First-principles data

| Compound | Symmetry | Theory | Result |
|---|---|---|---|
| Y2AlVO6 | P21/c | r2SCAN+U | band gap pressure coefficient -2.3 meV/GPa; theoretical volume deformation potential of the band gap aV 0.48 eV; theoretical slope of the minimum direct gap vs. ln(V/V0) 0.45 eV; normalized volume derivative of the magnetic moment, (V/M)(dM/dV) 0.14; hydrostatic bulk modulus 208 GPa |
| SrCuN | C2/c, #15 | DFT-r2SCAN | band gap pressure coefficient -8.3 meV/GPa; theoretical volume deformation potential of the band gap aV 0.57 eV; theoretical slope of the minimum direct gap vs. ln(V/V0) 0.57 eV; hydrostatic bulk modulus 68.5 GPa |
| rhenium tribromide (ReBr₃) | R-3m, #166 | r2SCAN+rVV10 | band gap pressure coefficient -103 meV/GPa; theoretical volume deformation potential of the band gap aV 1.30 eV; theoretical slope of the minimum direct gap vs. ln(V/V0) 1.86 eV; hydrostatic bulk modulus 12.6 GPa |
| strontium metaniobate (SrNb₂O₆) | Pbam, #55 | DFT-r2SCAN | band gap pressure coefficient 12.6 meV/GPa; theoretical volume deformation potential of the band gap aV -1.45 eV; theoretical slope of the minimum direct gap vs. ln(V/V0) 0.91 eV; hydrostatic bulk modulus 115 GPa |
| BaYCuTe₂S | Cmcm, #63 | r2SCAN+rVV10 | band gap pressure coefficient -56.3 meV/GPa; theoretical volume deformation potential of the band gap aV 2.85 eV; theoretical slope of the minimum direct gap vs. ln(V/V0) 0.98 eV; hydrostatic bulk modulus 50.7 GPa |
| BaScS2F | P4/mmm | DFT-r2SCAN | band gap pressure coefficient -7.7 meV/GPa; theoretical volume deformation potential of the band gap aV 0.59 eV; theoretical slope of the minimum direct gap vs. ln(V/V0) 1.00 eV; hydrostatic bulk modulus 75.8 GPa |
| MnV₃(PO₄)₆ | P1, #1 | r2SCAN+U | band gap pressure coefficient 12.1 meV/GPa; theoretical volume deformation potential of the band gap aV -0.80 eV; theoretical slope of the minimum direct gap vs. ln(V/V0) -1.00 eV; normalized volume derivative of the magnetic moment, (V/M)(dM/dV) 0.24; hydrostatic bulk modulus 66.4 GPa |
| (NO₂)BF₄ | P2₁/c, #14 | r2SCAN+rVV10 | band gap pressure coefficient 72.2 meV/GPa; theoretical volume deformation potential of the band gap aV -1.42 eV; theoretical slope of the minimum direct gap vs. ln(V/V0) -1.41 eV; hydrostatic bulk modulus 19.7 GPa |
| YMnGaO₅ | Pbam, #55 | r2SCAN+U | band gap pressure coefficient 28.9 meV/GPa; theoretical volume deformation potential of the band gap aV -5.35 eV; theoretical slope of the minimum direct gap vs. ln(V/V0) -5.17 eV; normalized volume derivative of the magnetic moment, (V/M)(dM/dV) 0.37; hydrostatic bulk modulus 185 GPa |
| Sr(AsF₆)F | P-1, #2 | DFT-r2SCAN | band gap pressure coefficient -7.2 meV/GPa; theoretical volume deformation potential of the band gap aV 0.22 eV; theoretical slope of the minimum direct gap vs. ln(V/V0) 0.21 eV; hydrostatic bulk modulus 31.0 GPa |
| C8H22N8NiO10 | P-1 | r2SCAN+rVV10 | band gap pressure coefficient 59.1 meV/GPa; theoretical volume deformation potential of the band gap aV -1.56 eV; theoretical slope of the minimum direct gap vs. ln(V/V0) -1.26 eV; hydrostatic bulk modulus 26.4 GPa |
| ordered Mg₀.₂Zn₀.₈Te | P3m1, #156 | r2SCAN+rVV10 | band gap pressure coefficient 78.7 meV/GPa; theoretical volume deformation potential of the band gap aV -3.82 eV; theoretical slope of the minimum direct gap vs. ln(V/V0) -3.82 eV; hydrostatic bulk modulus 48.5 GPa |
| Sr₂Ti₇O₁₆ | R-3, #148 | DFT-r2SCAN | band gap pressure coefficient 13.4 meV/GPa; theoretical volume deformation potential of the band gap aV -2.78 eV; theoretical slope of the minimum direct gap vs. ln(V/V0) -3.19 eV; hydrostatic bulk modulus 207 GPa |
| NaSbP2S6 | P21 | DFT-r2SCAN | band gap pressure coefficient -61.9 meV/GPa; theoretical volume deformation potential of the band gap aV 1.01 eV; theoretical slope of the minimum direct gap vs. ln(V/V0) 0.91 eV; hydrostatic bulk modulus 16.4 GPa |
| LaCrTe₃ | Pnma, #62 | r2SCAN+rVV10 | band gap pressure coefficient -11.7 meV/GPa; theoretical volume deformation potential of the band gap aV 0.71 eV; theoretical slope of the minimum direct gap vs. ln(V/V0) 0.35 eV; normalized volume derivative of the magnetic moment, (V/M)(dM/dV) 0.54; hydrostatic bulk modulus 60.6 GPa |
| thallium triiodide (TlI₃) | Pnma, #62 | r2SCAN+rVV10 | band gap pressure coefficient -156 meV/GPa; theoretical volume deformation potential of the band gap aV 2.50 eV; theoretical slope of the minimum direct gap vs. ln(V/V0) 2.11 eV; hydrostatic bulk modulus 16.0 GPa |
| Sr₂Zn(SeO₃)₃ | P-1, #2 | DFT-r2SCAN | band gap pressure coefficient -26.1 meV/GPa; theoretical volume deformation potential of the band gap aV 1.20 eV; hydrostatic bulk modulus 46.2 GPa |
| AgPO3 | Pnma | DFT-r2SCAN | band gap pressure coefficient -122 meV/GPa; theoretical volume deformation potential of the band gap aV 1.48 eV; theoretical slope of the minimum direct gap vs. ln(V/V0) 1.48 eV; hydrostatic bulk modulus 12.1 GPa |
| C₇H₇MnN₇O | Cc, #9 | r2SCAN+rVV10 | band gap pressure coefficient -36.4 meV/GPa; theoretical volume deformation potential of the band gap aV 0.60 eV; theoretical slope of the minimum direct gap vs. ln(V/V0) 0.99 eV; normalized volume derivative of the magnetic moment, (V/M)(dM/dV) 0.01; hydrostatic bulk modulus 16.5 GPa |
| ordered Na₁.₅Li₁.₅AlF₆ | Ia-3d, #230 | DFT-r2SCAN | band gap pressure coefficient 104 meV/GPa; theoretical volume deformation potential of the band gap aV -5.48 eV; theoretical slope of the minimum direct gap vs. ln(V/V0) -5.84 eV; hydrostatic bulk modulus 52.9 GPa |
| Na2Yb(CO3)2F | C2/c | DFT-r2SCAN | band gap pressure coefficient 8.7 meV/GPa; theoretical volume deformation potential of the band gap aV -0.36 eV; theoretical slope of the minimum direct gap vs. ln(V/V0) -0.34 eV; normalized volume derivative of the magnetic moment, (V/M)(dM/dV) 0.01; hydrostatic bulk modulus 41.8 GPa |
| cobalt(II) tetrachloroaluminate (CoAl₂Cl₈) | C2/c, #15 | r2SCAN+U+rVV10 | band gap pressure coefficient -30.5 meV/GPa; theoretical volume deformation potential of the band gap aV 0.35 eV; theoretical slope of the minimum direct gap vs. ln(V/V0) 0.34 eV; normalized volume derivative of the magnetic moment, (V/M)(dM/dV) 0.00; hydrostatic bulk modulus 11.6 GPa |
| C₂₄H₃₈Si₂ | P-1, #2 | r2SCAN+rVV10 | band gap pressure coefficient -19.0 meV/GPa; theoretical volume deformation potential of the band gap aV 0.19 eV; theoretical slope of the minimum direct gap vs. ln(V/V0) 0.14 eV; hydrostatic bulk modulus 9.8 GPa |
| Cs2Cu2TiSe4 | P42/mcm | r2SCAN+rVV10 | band gap pressure coefficient -11.6 meV/GPa; theoretical volume deformation potential of the band gap aV 0.40 eV; theoretical slope of the minimum direct gap vs. ln(V/V0) 1.34 eV; hydrostatic bulk modulus 34.5 GPa |
| Ag₃BiF₆ | P2₁/c, #14 | DFT-r2SCAN | band gap pressure coefficient 13.4 meV/GPa; theoretical volume deformation potential of the band gap aV -0.50 eV; hydrostatic bulk modulus 37.4 GPa |
| Sr2PdSn2O8 | C2/m | DFT-r2SCAN | band gap pressure coefficient 14.7 meV/GPa; theoretical volume deformation potential of the band gap aV -1.63 eV; theoretical slope of the minimum direct gap vs. ln(V/V0) -1.59 eV; hydrostatic bulk modulus 111 GPa |
| NaSr₄Sb₃O₁₂ | P2₁/c, #14 | DFT-r2SCAN | band gap pressure coefficient 56.9 meV/GPa; theoretical volume deformation potential of the band gap aV -7.07 eV; hydrostatic bulk modulus 124 GPa |
| Ca₃Mo₂O₇ | Cc, #9 | r2SCAN+U | band gap pressure coefficient -5.4 meV/GPa; theoretical volume deformation potential of the band gap aV 0.83 eV; theoretical slope of the minimum direct gap vs. ln(V/V0) 0.73 eV; normalized volume derivative of the magnetic moment, (V/M)(dM/dV) 0.35; hydrostatic bulk modulus 155 GPa |
| La₆RhO₁₂ | R-3, #148 | DFT-r2SCAN | band gap pressure coefficient -4.5 meV/GPa; theoretical volume deformation potential of the band gap aV 0.58 eV; theoretical slope of the minimum direct gap vs. ln(V/V0) 0.58 eV; normalized volume derivative of the magnetic moment, (V/M)(dM/dV) 0.04; hydrostatic bulk modulus 128 GPa |
| Ag₅InF₈ | C2/m, #12 | DFT-r2SCAN | band gap pressure coefficient 12.6 meV/GPa; theoretical volume deformation potential of the band gap aV -0.52 eV; theoretical slope of the minimum direct gap vs. ln(V/V0) -0.57 eV; hydrostatic bulk modulus 41.5 GPa |
| Ba₃MoO₆ | P2₁/c, #14 | DFT-r2SCAN | band gap pressure coefficient 12.9 meV/GPa; theoretical volume deformation potential of the band gap aV -1.33 eV; theoretical slope of the minimum direct gap vs. ln(V/V0) -1.60 eV; hydrostatic bulk modulus 103 GPa |
| Ba2LuCu3O6 | P4/mmm | DFT-r2SCAN | band gap pressure coefficient 54.4 meV/GPa; theoretical volume deformation potential of the band gap aV -5.22 eV; theoretical slope of the minimum direct gap vs. ln(V/V0) -6.65 eV; normalized volume derivative of the magnetic moment, (V/M)(dM/dV) 0.03; hydrostatic bulk modulus 96.0 GPa |